Calculated properties

| Crystal | Case | Theory | Remark | Result |
|---|---|---|---|---|
| tetragonal (P42/nmc) ZrO2 with Mg on 6.25% of the cation sites and compensating vacancies on 3.12% of the O sites | clamped to the polar phase's (001) plane at 0% biaxial strain, in its own lowest orientation, one quasi-random Zr30Mg2O62 cell | r2SCAN+rVV10 | the tetragonal cell is distorted, and is tetragonal only on average | volume per cation 33.66 Å3; average biaxial film stress σ_f (compressive negative) 1.7 GPa |
| GaN (wurtzite), Zn content 25% and Hf content 25% of cation sites | no applied stress, one quasirandom Ga24Zn12Hf12N48 supercell, single-domain homogeneous reversal by way of the h-BN-type structure | r2SCAN+rVV10 | - | volume per cation site at the transition state 23.85 Å3; axial ratio c/a of the saddle-point configuration 1.347; computed band gap E_g (at the transition state) 1.34 eV |
| polar orthorhombic (Pca21) ZrO2 with Sr on 3.12% of the cation sites and compensating vacancies on 1.56% of the O sites | (001) film at +1% biaxial strain, one quasi-random Zr31SrO63 cell | r2SCAN+rVV10 | - | volume per cation 34.63 Å3; mean polar displacement of the anions from their fluorite sites 0.270 Å; average biaxial film stress σ_f (compressive negative) 4.0 GPa |
| polar orthorhombic (Pca21) Hf0.5Zr0.5O2 with La on 3.12% of the cation sites, Gd on 3.12% of the cation sites and compensating vacancies on 1.56% of the O sites | stress-free, one quasi-random Hf15Zr15LaGdO63 cell | r2SCAN+rVV10 | - | volume per cation 33.98 Å3; mean polar displacement of the anions from their fluorite sites 0.280 Å |